DFT results

1. ReCr2O6 (space group P42/mnm), (100) surface, 9.0 Å film: DFT (PBEsol) electron work function 5.33 eV